Calculated properties

* fragmentation of adsorbed CH3CCHC(CH3)O into CH3CCH and CH3CO adspecies on Si-terminated CoSi2(111): harmonic transition-state theory on rev-vdW-DF2 (remark: this method missed its lab check on barriers) log10 of the forward rate constant in s⁻¹ (200 °C) 7.4, log10 of the forward rate constant in s⁻¹ (300 °C) 8.3, log10 of the forward rate constant in s⁻¹ (400 °C) 8.9, log10 of the backward rate constant in s⁻¹ (300 °C, per site at unit coverages) 5.7